Relaxed structures from a DFT study of an O vacancy near the interface of HfO2 on GaAs(110)

They can include metastable forms and reference structures, such as a clean host or a free molecule. Learned potentials proposed many of the starting structures, and made any amorphous part.

A periodic cell (As48Ga48H4Hf39O77, charge +2), relaxed in r2SCAN:
216
Lattice="11.3358 0 0 0 12.0234 0 -0.0142 0.5917 27.5038" pbc="T T T"
As 7.033 0.094 -0.002
Ga 8.262 2.198 0.176
As 1.244 0.096 0.312
Ga 2.826 2.037 0.447
As 1.309 4.028 0.416
As 6.944 4.292 0.498
Ga 8.665 10.351 0.488
As 7.291 8.287 0.627
Ga 2.656 10.142 0.571
Ga 8.502 6.166 0.666
As 1.269 8.072 0.725
Ga 2.597 6.022 0.814
Ga 5.839 0.16 2.217
As 9.837 2.151 2.239
Ga 0.018 0.187 2.418
As 4.272 2.076 2.447
As 4.302 10.215 2.377
Ga 11.318 4.075 2.469
As 4.298 6.178 2.524
Ga 5.68 8.209 2.52
Ga 5.608 4.127 2.556
As 9.95 6.122 2.589
As 9.939 10.22 2.561
Ga 11.249 8.184 2.721
Ga 8.517 2.126 4.345
As 7.082 0.142 4.363
As 1.425 0.171 4.446
As 1.466 4.127 4.427
Ga 2.874 10.21 4.422
Ga 2.902 2.121 4.475
As 7.088 4.118 4.493
Ga 8.47 6.134 4.532
Ga 2.852 6.162 4.523
As 7.1 8.169 4.512
Ga 8.495 10.192 4.525
As 1.47 8.184 4.57
Ga 5.697 0.147 6.386
As 9.942 2.151 6.373
Ga 0.034 4.149 6.417
As 4.27 10.178 6.445
Ga 0.022 0.15 6.473
As 4.278 2.135 6.493
Ga 5.685 4.137 6.498
As 4.29 6.155 6.519
As 9.947 6.153 6.481
Ga 0.025 8.164 6.546
Ga 5.683 8.175 6.511
As 9.949 10.164 6.507
Ga 8.533 2.153 8.391
As 1.48 4.161 8.4
As 7.14 12.152 8.372
Ga 2.852 2.131 8.482
As 7.109 4.15 8.486
Ga 2.888 6.164 8.535
Ga 8.525 6.158 8.473
As 1.469 8.154 8.524
As 7.111 8.17 8.52
Ga 2.861 10.174 8.462
Ga 8.558 10.154 8.523
As 1.433 12.163 8.497
Ga 5.701 12.158 10.333
As 10.021 2.167 10.369
Ga 0.091 4.174 10.381
As 4.267 2.114 10.482
Ga 5.642 4.138 10.456
As 9.961 6.147 10.455
Ga 0.082 8.112 10.534
Ga 5.683 8.201 10.524
As 10.024 10.128 10.533
As 4.237 10.179 10.488
Ga 0.057 12.167 10.541
As 4.288 6.181 10.582
As 7.298 12.165 12.207
Ga 8.543 2.237 12.279
As 1.59 4.121 12.335
As 7.081 4.143 12.421
Ga 8.429 6.157 12.355
As 7.093 8.199 12.545
Ga 8.591 10.122 12.508
Ga 2.788 10.154 12.506
Ga 2.966 2.092 12.577
As 1.459 8.091 12.596
As 1.434 12.188 12.626
Ga 2.981 6.126 12.703
Ga 5.68 12.09 13.909
Ga 0.078 4.454 14.137
As 10.086 2.288 14.265
As 9.708 6.096 14.382
Ga 11.119 8.126 14.381
Ga 5.848 4.075 14.526
As 4.184 10.209 14.451
As 4.381 2.056 14.574
Ga 5.713 8.27 14.595
Ga 11.228 12.173 14.58
As 9.804 10.224 14.709
As 4.467 6.123 14.765
H 9.037 2.321 15.38
O 1.214 5.074 15.439
O 6.516 11.712 15.569
O 7.142 3.951 15.957
H 6.525 8.538 16.013
O 0.4 8.013 16.26
O 0.215 0.693 16.487
Hf 4.396 12.001 16.607
Hf 8.492 5.466 16.803
O 8.934 7.58 16.771
Hf 1.294 6.218 16.925
O 6.605 6.212 17.11
Hf 10.23 9.005 17.22
Hf 7.267 11.449 17.314
O 2.661 10.854 17.397
O 3.132 1.27 17.529
Hf 10.439 2.204 17.465
O 2.965 7.508 17.48
O 5.968 1.127 17.562
O 8.937 3.58 17.605
Hf 4.555 6.018 17.579
O 8.845 0.771 17.671
Hf 6.776 2.914 17.703
O 5.016 3.856 17.733
O 5.31 10.51 17.672
O 2.782 5.004 17.754
O 11.01 5.548 17.878
O 8.342 9.758 17.851
O 1.052 2.623 18.126
Hf 7.328 7.909 18.127
Hf 1.376 12.297 18.089
Hf 3.556 9.293 18.309
Hf 3.161 3.124 18.419
O 5.174 7.761 18.598
O 11.014 10.607 18.631
O 8.451 6.298 18.78
O 10.678 7.998 18.987
O 10.866 1.178 19.178
O 7.38 11.496 19.476
Hf 9.382 11.883 19.588
O 7.11 3.236 19.729
Hf 10.328 6.043 19.707
O 1.975 9.307 19.759
O 5.119 5.372 19.933
O 1.971 0.847 19.992
O 10.449 3.807 19.997
O 4.352 2.334 20.073
O 2.235 3.883 20.065
O 6.991 8.504 20.128
O 4.243 10.128 20.051
Hf 0.025 9.263 20.357
Hf 0.682 2.604 20.477
Hf 5.33 7.206 20.727
Hf 6.231 10.396 20.661
O 8.928 1.317 20.959
Hf 8.72 3.468 20.993
Hf 5.499 3.685 21.059
O 8.959 5.538 21.147
O 0.547 6.349 21.06
O 3.353 7.186 21.147
O 10.028 10.693 21.119
Hf 3.499 0.794 21.275
O 5.373 12.044 21.527
Hf 2.315 5.295 21.564
O 9.991 8.116 21.641
Hf 3.024 9.251 21.651
O 5.122 8.996 21.94
O 0.162 1.378 22.065
O 0.97 3.794 22.19
O 1.066 8.914 22.171
O 4.02 4.301 22.319
O 7.187 4.278 22.272
O 7.462 10.767 22.327
O 3.013 11.141 22.435
O 6.055 6.658 22.482
O 2.849 1.941 22.665
O 5.831 2.285 22.721
Hf 8.039 6.274 22.776
Hf 9.171 9.606 22.789
Hf 9.704 0.922 22.872
O 9.325 3.029 22.889
Hf 0.15 7.259 23.062
O 1.868 6.05 23.376
O 7.737 8.282 23.433
Hf 6.208 12.243 23.354
O 9.927 6.032 23.639
Hf 0.954 2.469 23.764
Hf 5.756 8.62 23.825
O 10.019 11.167 23.812
O 3.408 8.94 23.927
O 7.885 1.101 23.978
Hf 4.213 3.017 24.019
Hf 7.583 3.125 24.069
O 10.242 8.589 24.183
O 5.532 10.557 24.292
O 4.55 0.881 24.453
Hf 3.375 11.295 24.496
O 10.712 1.468 24.613
O 7.674 5.35 24.603
O 1.706 12.398 24.652
O 2.412 3.226 24.901
O 0.202 4.274 24.873
O 4.059 4.992 24.878
O 5.93 3.407 25.129
O 0.832 7.259 25.187
Hf 2.057 5.283 25.285
O 5.647 7.394 25.332
O 0.907 9.868 25.346
Hf 9.837 5.079 25.418
Hf 11.302 11.688 25.429
Hf 5.825 5.47 25.613
Hf 2.498 8.54 25.673
O 8.818 3.378 25.811
Hf 10.696 8.578 26.111
O 3.387 10.299 26.303
O 3.116 6.779 26.428
O 9.708 6.773 26.589
O 9.98 10.43 26.608
H 3.892 2.6 26.815
H 6.387 8.826 26.922

A periodic cell (As48Ga48H4Hf39O77), relaxed in r2SCAN:
216
Lattice="11.3358 0 0 0 12.0234 0 -0.0142 0.5917 27.5038" pbc="T T T"
As 7.086 0.178 0.025
As 1.254 0.112 0.311
Ga 8.277 2.314 0.291
As 6.881 4.354 0.325
Ga 2.839 2.05 0.427
As 1.326 4.035 0.441
Ga 2.659 10.149 0.543
Ga 8.675 10.396 0.517
Ga 8.448 6.176 0.681
As 1.273 8.084 0.73
As 7.311 8.34 0.681
Ga 2.611 6.035 0.796
Ga 5.845 0.2 2.212
As 9.867 2.182 2.288
Ga 0.045 0.21 2.422
As 4.294 2.122 2.426
Ga 5.656 4.175 2.439
As 4.307 10.249 2.365
Ga 0.003 4.11 2.477
As 4.315 6.211 2.507
Ga 5.689 8.248 2.532
As 9.948 6.142 2.579
As 9.962 10.252 2.582
Ga 11.254 8.201 2.714
As 7.093 0.167 4.365
Ga 8.526 2.156 4.361
As 7.089 4.147 4.442
As 1.489 4.157 4.43
Ga 2.889 10.237 4.412
As 1.451 0.205 4.453
Ga 2.932 2.156 4.457
Ga 2.878 6.19 4.505
Ga 8.485 6.152 4.525
As 7.115 8.194 4.523
Ga 8.511 10.218 4.533
As 1.484 8.208 4.563
Ga 5.715 0.166 6.387
As 9.958 2.175 6.38
Ga 0.055 4.172 6.415
As 4.283 10.199 6.444
Ga 0.044 0.175 6.478
As 4.299 2.159 6.484
Ga 5.707 4.161 6.465
As 4.309 6.178 6.508
As 9.962 6.175 6.475
Ga 0.046 8.186 6.541
Ga 5.704 8.199 6.517
As 9.97 10.188 6.513
Ga 8.553 2.171 8.396
As 1.499 4.179 8.395
As 7.157 12.169 8.375
Ga 2.874 2.148 8.476
As 7.125 4.168 8.463
Ga 2.911 6.183 8.525
Ga 8.546 6.176 8.469
As 1.486 8.171 8.521
As 7.13 8.191 8.523
Ga 2.878 10.194 8.465
Ga 8.582 10.173 8.531
As 1.448 12.183 8.509
Ga 5.721 12.169 10.343
As 10.034 2.179 10.37
Ga 0.112 4.183 10.378
Ga 5.662 4.153 10.442
As 9.98 6.159 10.446
As 4.286 2.126 10.474
Ga 0.104 8.125 10.539
Ga 5.701 8.22 10.528
As 10.044 10.141 10.54
As 4.247 10.196 10.495
As 4.308 6.196 10.564
Ga 0.076 12.183 10.568
As 7.322 12.17 12.209
Ga 8.563 2.247 12.291
As 1.619 4.13 12.314
Ga 8.436 6.164 12.341
As 7.087 4.149 12.408
As 7.111 8.212 12.541
Ga 8.623 10.134 12.53
Ga 2.796 10.177 12.527
Ga 2.978 2.088 12.572
As 1.484 8.097 12.592
Ga 3.014 6.131 12.696
As 1.428 12.203 12.668
Ga 5.717 12.088 13.93
Ga 0.087 4.444 14.105
As 10.091 2.306 14.252
As 9.723 6.095 14.351
Ga 11.139 8.125 14.381
Ga 5.829 4.081 14.514
As 4.214 10.209 14.454
As 4.4 2.043 14.553
Ga 5.709 8.238 14.585
As 9.842 10.229 14.719
Ga 11.225 12.225 14.685
As 4.444 6.118 14.75
H 9.083 2.397 15.387
O 1.222 5.112 15.382
O 6.558 11.728 15.586
O 7.133 3.929 15.914
H 6.532 8.501 15.977
O 0.412 8.002 16.25
O 0.183 0.762 16.57
Hf 4.416 11.991 16.632
Hf 8.463 5.44 16.757
O 8.942 7.527 16.751
Hf 1.304 6.197 16.912
O 6.595 6.181 17.101
Hf 10.234 8.957 17.242
Hf 7.282 11.442 17.35
O 3.149 1.307 17.473
O 2.971 7.482 17.524
O 2.709 10.87 17.451
O 5.976 1.107 17.6
O 8.884 3.582 17.574
O 5.014 3.837 17.639
Hf 10.432 2.274 17.727
Hf 6.757 2.914 17.704
O 2.757 4.974 17.697
Hf 4.55 5.988 17.673
O 5.338 10.502 17.671
O 8.855 0.789 17.778
O 8.326 9.708 17.781
O 11.043 5.446 17.854
Hf 7.342 7.865 18.121
Hf 1.44 12.358 18.117
O 1.087 2.59 18.185
Hf 3.587 9.258 18.344
Hf 3.167 3.142 18.433
O 5.228 7.751 18.601
O 10.951 10.493 18.645
O 8.466 6.243 18.757
O 10.679 7.911 18.973
O 10.977 1.033 19.272
O 7.43 11.36 19.492
Hf 9.421 11.794 19.616
O 7.105 3.281 19.721
O 4.809 5.403 19.732
Hf 10.316 5.949 19.666
O 10.399 3.544 19.818
O 2.004 9.267 19.77
O 2.126 0.914 20.005
O 4.375 2.459 19.972
O 2.193 3.913 20.074
O 7.061 8.408 20.129
O 4.328 9.963 20.076
Hf 0.05 9.181 20.369
Hf 0.751 2.529 20.541
Hf 5.424 7.107 20.735
Hf 6.289 10.267 20.703
O 8.893 1.235 20.963
Hf 8.717 3.367 21.019
Hf 5.527 3.852 21.044
O 0.529 6.378 20.998
O 9.044 5.363 21.149
O 10.081 10.654 21.166
Hf 3.69 0.998 21.324
O 3.376 7.139 21.264
O 5.41 11.917 21.441
Hf 2.304 5.347 21.529
O 10.008 8.112 21.621
Hf 3.088 9.205 21.668
O 5.222 8.835 21.993
O 0.11 1.326 22.097
O 0.825 3.826 22.156
O 1.102 8.888 22.181
O 3.985 4.379 22.288
O 7.505 10.773 22.348
O 5.343 2.142 22.384
O 7.174 4.055 22.374
O 3.106 11.162 22.397
O 2.66 2.012 22.628
Hf 7.828 6.157 22.652
Hf 9.146 9.548 22.785
Hf 9.661 0.838 22.862
O 9.377 2.963 22.921
Hf 0.099 7.236 23.038
O 5.79 6.488 23.304
O 7.663 8.203 23.295
Hf 6.139 12.252 23.282
O 1.794 6.025 23.366
O 9.867 6.05 23.537
Hf 0.816 2.544 23.745
O 7.788 1.135 23.907
Hf 4.108 3.026 23.932
O 3.423 8.936 23.928
O 9.981 11.124 23.852
Hf 5.727 8.585 23.956
O 10.171 8.563 24.206
Hf 7.788 3.132 24.295
O 5.519 10.594 24.259
O 4.491 0.904 24.403
Hf 3.346 11.304 24.44
O 10.632 1.44 24.641
O 7.783 5.311 24.608
O 1.669 12.367 24.651
O 5.921 3.426 24.831
O 2.314 3.213 24.887
O 0.13 4.318 24.872
O 3.953 4.959 24.882
Hf 5.747 5.666 25.194
O 0.763 7.241 25.19
Hf 1.98 5.279 25.277
O 0.874 9.848 25.333
Hf 9.807 5.248 25.378
Hf 11.283 11.701 25.426
O 5.582 7.59 25.647
Hf 2.467 8.545 25.65
O 8.943 3.458 25.946
Hf 10.679 8.618 26.117
O 3.358 10.296 26.282
O 3.036 6.784 26.407
O 9.676 6.856 26.627
O 9.974 10.46 26.648
H 3.89 2.609 26.787
H 6.386 8.872 26.994

A periodic cell (As48Ga48H4Hf39O77, charge +1, net moment 1 μB), relaxed in r2SCAN:
216
Lattice="11.3358 0 0 0 12.0234 0 -0.0142 0.5917 27.5038" pbc="T T T"
Ga 8.229 2.221 0.122
As 1.233 0.099 0.304
Ga 2.814 2.041 0.449
As 1.313 4.032 0.421
As 6.916 4.308 0.486
Ga 8.656 10.353 0.471
Ga 8.495 6.163 0.645
As 7.282 8.287 0.614
Ga 2.637 10.138 0.556
As 1.25 8.074 0.713
Ga 2.589 6.032 0.797
Ga 5.831 0.163 2.211
As 9.816 2.156 2.214
Ga 0.001 0.195 2.404
As 4.266 2.08 2.447
As 4.29 10.218 2.365
Ga 5.598 4.136 2.546
Ga 11.308 4.072 2.455
As 4.287 6.188 2.515
Ga 5.674 8.214 2.507
As 9.928 10.222 2.55
As 9.941 6.122 2.575
Ga 11.241 8.185 2.707
Ga 8.511 2.13 4.326
As 7.074 0.145 4.36
As 1.414 0.175 4.435
As 1.456 4.129 4.419
Ga 2.866 10.214 4.41
Ga 2.893 2.124 4.47
As 7.079 4.122 4.484
Ga 8.464 6.136 4.518
Ga 2.841 6.167 4.511
As 7.093 8.173 4.502
Ga 8.489 10.196 4.514
As 1.459 8.188 4.563
Ga 5.692 0.149 6.384
As 9.933 2.153 6.362
Ga 0.028 4.15 6.41
As 4.262 10.181 6.438
Ga 0.017 0.153 6.464
As 4.271 2.137 6.49
Ga 5.679 4.139 6.49
As 4.282 6.157 6.51
As 9.939 6.156 6.471
Ga 0.02 8.168 6.539
Ga 5.677 8.177 6.5
As 9.942 10.167 6.5
Ga 8.528 2.154 8.383
As 1.472 4.162 8.395
As 7.132 12.154 8.373
Ga 2.847 2.133 8.481
As 7.103 4.152 8.478
Ga 2.883 6.166 8.529
Ga 8.52 6.16 8.464
As 1.462 8.155 8.519
As 7.104 8.172 8.51
Ga 2.857 10.177 8.459
Ga 8.553 10.156 8.517
As 1.426 12.165 8.491
Ga 5.698 12.161 10.343
As 10.014 2.166 10.362
Ga 0.087 4.174 10.379
As 9.953 6.146 10.446
As 4.261 2.116 10.482
Ga 5.638 4.139 10.453
Ga 0.075 8.112 10.53
Ga 5.676 8.203 10.516
As 10.017 10.13 10.527
As 4.229 10.182 10.488
Ga 0.054 12.167 10.539
As 4.282 6.181 10.574
As 7.286 12.167 12.224
Ga 8.541 2.237 12.277
As 1.588 4.121 12.329
Ga 8.419 6.159 12.348
As 7.074 4.142 12.416
As 7.086 8.203 12.531
Ga 8.586 10.125 12.505
Ga 2.777 10.15 12.511
Ga 2.967 2.092 12.586
As 1.452 8.086 12.588
As 1.429 12.191 12.621
Ga 2.982 6.125 12.705
Ga 5.657 12.084 13.927
Ga 0.073 4.476 14.127
As 10.089 2.3 14.258
As 9.693 6.105 14.372
Ga 11.115 8.125 14.379
Ga 5.842 4.065 14.528
As 4.17 10.2 14.457
As 4.369 2.048 14.585
Ga 5.709 8.265 14.587
Ga 11.222 12.176 14.581
As 9.8 10.226 14.695
As 4.465 6.123 14.757
H 9.026 2.346 15.359
O 1.208 5.136 15.408
O 6.471 11.672 15.587
O 7.146 3.933 15.941
H 6.545 8.534 15.983
O 0.407 8.027 16.243
O 0.224 0.676 16.471
Hf 4.39 11.949 16.662
Hf 8.501 5.478 16.814
O 8.946 7.594 16.759
Hf 1.29 6.232 16.934
O 6.619 6.19 17.097
Hf 10.242 9.014 17.221
Hf 7.287 11.458 17.317
Hf 10.452 2.214 17.438
O 2.684 10.83 17.431
O 3.117 1.257 17.506
O 8.845 0.779 17.637
O 5.959 1.117 17.56
O 8.94 3.586 17.6
Hf 4.558 5.982 17.586
O 2.942 7.492 17.563
Hf 6.774 2.905 17.685
O 5.009 3.834 17.721
O 2.777 4.973 17.691
O 8.363 9.775 17.844
O 5.353 10.477 17.757
O 10.984 5.566 17.858
O 1.03 2.657 18.077
Hf 7.324 7.938 18.11
Hf 1.372 12.251 18.079
Hf 3.13 3.108 18.406
Hf 3.61 9.258 18.411
O 5.211 7.757 18.495
O 11.021 10.632 18.617
O 8.443 6.336 18.781
O 10.692 8.01 18.976
O 10.839 1.217 19.161
O 7.379 11.559 19.458
Hf 9.37 11.925 19.595
O 7.088 3.265 19.704
Hf 10.32 6.056 19.706
O 1.947 9.344 19.752
O 1.927 0.899 19.945
O 5.025 5.413 19.874
O 10.438 3.841 20.006
O 2.203 3.914 20.037
O 4.328 2.331 20.057
O 6.915 8.612 20.065
O 4.073 10.694 20.081
Hf 0.002 9.285 20.361
Hf 0.671 2.614 20.471
Hf 5.222 7.309 20.639
Hf 6.128 10.516 20.608
O 8.912 1.358 20.957
Hf 8.692 3.511 20.977
Hf 5.451 3.723 21.004
O 8.942 5.576 21.135
O 0.515 6.353 21.065
O 10.016 10.718 21.099
Hf 3.508 0.665 21.182
O 3.295 7.151 21.29
Hf 2.299 5.3 21.57
O 9.958 8.147 21.621
Hf 3.007 9.28 21.554
O 5.441 12.19 21.575
O 5.079 9.119 21.853
O 0.132 1.372 22.049
O 0.982 3.761 22.197
O 7.131 4.355 22.21
O 1.044 8.93 22.157
O 3.997 4.29 22.294
O 7.45 10.821 22.288
O 6.004 6.78 22.424
O 2.994 11.13 22.488
O 2.886 1.866 22.629
Hf 7.978 6.323 22.739
O 5.882 2.354 22.765
Hf 9.128 9.642 22.764
Hf 9.669 0.972 22.884
O 9.268 3.078 22.879
Hf 0.122 7.282 23.042
O 1.801 6.036 23.382
O 7.707 8.325 23.416
Hf 6.23 12.261 23.395
O 9.878 6.065 23.612
Hf 1.002 2.401 23.734
Hf 5.691 8.606 23.754
O 9.988 11.197 23.8
O 3.428 8.908 23.926
O 7.886 1.149 24.02
Hf 4.204 3.005 23.986
Hf 7.501 3.18 24.014
O 10.213 8.618 24.165
O 5.522 10.556 24.265
O 4.566 0.9 24.488
Hf 3.392 11.313 24.493
O 10.718 1.487 24.601
O 7.603 5.374 24.557
O 1.699 12.406 24.657
O 4.028 5.012 24.825
O 2.409 3.221 24.89
O 0.181 4.282 24.883
O 5.888 3.429 25.154
O 0.807 7.278 25.182
Hf 2.026 5.272 25.266
O 5.641 7.421 25.304
O 0.893 9.875 25.336
Hf 9.811 5.084 25.37
Hf 11.284 11.689 25.406
Hf 5.771 5.496 25.599
Hf 2.49 8.539 25.639
O 8.774 3.41 25.8
Hf 10.678 8.579 26.083
O 3.37 10.293 26.298
O 3.106 6.777 26.416
O 9.69 6.768 26.569
O 9.967 10.441 26.597
H 3.882 2.609 26.826
H 6.378 8.816 26.909
As 7.006 0.688 27.497

A periodic cell (As48Ga48H4Hf39O77), relaxed in r2SCAN:
216
Lattice="11.3358 0 0 0 12.0234 0 -0.0142 0.5917 27.5038" pbc="T T T"
As 7.036 0.123 0.005
Ga 8.18 2.293 0.121
As 1.247 0.108 0.311
As 6.852 4.382 0.264
Ga 2.835 2.044 0.439
As 1.327 4.03 0.441
Ga 8.674 10.378 0.485
Ga 8.467 6.152 0.636
Ga 2.649 10.147 0.566
As 1.278 8.075 0.729
As 7.319 8.317 0.657
Ga 2.615 6.025 0.805
Ga 5.835 0.188 2.205
As 9.806 2.179 2.203
Ga 0.006 0.229 2.404
As 4.294 2.121 2.427
Ga 5.661 4.175 2.407
As 4.3 10.241 2.373
Ga 11.303 4.086 2.455
As 4.314 6.206 2.51
Ga 5.69 8.24 2.512
As 9.937 6.136 2.561
As 9.947 10.25 2.561
Ga 11.239 8.198 2.701
Ga 8.511 2.159 4.309
As 1.426 0.211 4.431
As 7.077 0.168 4.356
Ga 2.913 2.16 4.449
As 7.073 4.148 4.427
As 1.461 4.155 4.411
Ga 2.862 10.238 4.403
Ga 2.854 6.188 4.492
Ga 8.469 6.152 4.508
As 7.101 8.195 4.509
Ga 8.494 10.22 4.515
As 1.46 8.207 4.558
As 9.928 2.181 6.346
Ga 5.687 0.172 6.372
Ga 0.029 4.176 6.396
As 4.253 10.206 6.436
Ga 0.02 0.187 6.457
As 4.273 2.166 6.482
Ga 5.682 4.169 6.451
As 4.28 6.184 6.497
As 9.935 6.179 6.471
Ga 0.017 8.191 6.534
Ga 5.674 8.205 6.492
As 9.946 10.197 6.502
Ga 8.517 2.184 8.358
As 1.468 4.189 8.38
As 7.12 12.182 8.365
Ga 2.848 2.163 8.477
As 7.09 4.18 8.461
Ga 2.877 6.194 8.512
Ga 8.513 6.185 8.467
As 1.449 8.18 8.521
As 7.099 8.202 8.499
Ga 2.841 10.205 8.453
Ga 8.548 10.187 8.515
As 1.416 12.199 8.496
As 9.984 2.203 10.336
Ga 5.681 12.185 10.333
Ga 0.073 4.199 10.356
As 4.25 2.147 10.49
Ga 5.632 4.174 10.451
As 9.936 6.17 10.46
Ga 0.058 8.14 10.537
Ga 5.664 8.233 10.493
As 4.208 10.211 10.483
As 10.003 10.16 10.533
Ga 0.029 12.208 10.544
As 4.269 6.212 10.553
As 7.284 12.186 12.198
Ga 8.509 2.271 12.253
As 1.55 4.16 12.31
As 7.031 4.174 12.446
Ga 8.411 6.175 12.383
As 7.083 8.228 12.499
Ga 2.737 10.208 12.5
Ga 8.597 10.153 12.536
Ga 2.922 2.124 12.586
As 1.44 8.121 12.593
As 1.377 12.234 12.644
Ga 2.963 6.15 12.678
Ga 5.668 12.139 13.907
Ga 0.01 4.447 14.113
As 10.017 2.316 14.203
As 9.68 6.148 14.421
Ga 11.12 8.143 14.408
As 4.166 10.257 14.422
Ga 5.725 4.137 14.549
Ga 5.612 8.261 14.467
As 4.334 2.054 14.596
As 9.819 10.241 14.735
Ga 11.183 12.255 14.656
As 4.337 6.171 14.778
H 8.992 2.421 15.311
O 1.211 4.966 15.383
O 6.505 11.76 15.576
H 6.508 8.643 15.808
O 6.982 4.089 16.002
O 0.356 7.936 16.29
O 0.195 0.8 16.521
Hf 4.471 11.912 16.654
Hf 8.3 5.591 16.826
Hf 1.416 6.136 16.855
O 8.705 7.69 16.962
O 6.478 6.46 17.212
Hf 10.228 8.954 17.308
Hf 7.391 11.631 17.296
O 8.915 3.594 17.395
O 2.779 10.809 17.447
O 3.206 1.217 17.516
O 5.957 1.112 17.6
O 2.96 7.437 17.576
O 8.849 0.966 17.741
Hf 10.482 2.382 17.715
Hf 6.86 2.896 17.704
O 2.855 4.894 17.69
O 5.583 10.288 17.657
O 8.463 9.987 17.818
O 5.106 3.836 17.858
Hf 4.572 5.99 17.873
Hf 6.947 8.421 17.861
O 0.022 5.365 17.97
Hf 1.404 12.307 18.057
O 1.175 2.535 18.2
Hf 3.499 9.208 18.446
Hf 3.235 3.063 18.463
O 11.081 10.475 18.618
O 8.652 5.825 18.724
O 5.074 7.828 18.765
O 10.63 7.893 19.001
O 10.97 1.019 19.198
O 7.398 11.567 19.46
Hf 10.409 5.913 19.624
Hf 9.434 11.796 19.592
O 7.154 3.2 19.713
O 10.441 3.492 19.738
O 2.009 9.143 19.817
O 5.026 5.446 19.905
O 7.035 8.662 19.931
O 2.027 0.776 19.986
O 4.387 2.297 20.101
O 2.275 3.876 20.084
O 4.217 10.242 20.1
Hf 0.044 9.123 20.406
Hf 0.778 2.509 20.52
Hf 6.246 10.455 20.648
O 8.978 1.239 20.948
Hf 5.634 7.208 20.863
Hf 8.768 3.416 20.965
Hf 5.532 3.709 21.023
O 0.624 6.429 21.026
O 10.066 10.603 21.093
O 9.259 5.345 21.216
Hf 3.522 0.726 21.29
O 3.446 7.133 21.362
Hf 2.35 5.35 21.549
O 5.42 12.089 21.533
O 9.995 8.088 21.669
Hf 3.098 9.15 21.709
O 5.269 8.979 21.936
O 0.157 1.327 22.095
O 0.888 3.782 22.143
O 7.203 4.291 22.207
O 1.106 8.913 22.211
O 4.044 4.285 22.272
O 7.514 10.833 22.313
O 3.07 11.103 22.488
O 2.801 1.94 22.601
Hf 7.989 6.252 22.599
O 5.86 2.309 22.698
Hf 9.163 9.586 22.79
Hf 9.672 0.898 22.884
O 9.305 2.98 22.871
O 5.805 6.588 23.123
Hf 0.136 7.231 23.063
O 1.793 5.979 23.373
O 7.707 8.286 23.374
Hf 6.222 12.283 23.361
O 9.94 6.057 23.607
Hf 0.9 2.498 23.755
O 10.026 11.15 23.815
Hf 5.763 8.649 23.921
O 3.465 8.908 23.93
O 7.883 1.114 24.029
Hf 4.177 3.042 23.964
Hf 7.567 3.158 24.062
O 10.223 8.596 24.2
O 5.527 10.625 24.3
O 4.536 0.938 24.432
O 7.756 5.33 24.517
Hf 3.393 11.334 24.511
O 10.695 1.459 24.626
O 1.707 12.406 24.664
O 3.948 5.039 24.776
O 2.382 3.213 24.882
O 0.149 4.261 24.889
O 5.874 3.541 25.011
Hf 5.758 5.729 25.087
O 0.837 7.271 25.182
Hf 1.997 5.274 25.288
O 0.921 9.865 25.348
Hf 9.767 5.125 25.364
Hf 11.308 11.689 25.416
O 5.595 7.633 25.58
Hf 2.516 8.54 25.663
O 8.794 3.377 25.79
Hf 10.704 8.585 26.106
O 3.39 10.305 26.31
O 3.07 6.772 26.425
O 9.703 6.794 26.579
O 9.988 10.441 26.618
H 3.887 2.6 26.802
H 6.391 8.867 26.975
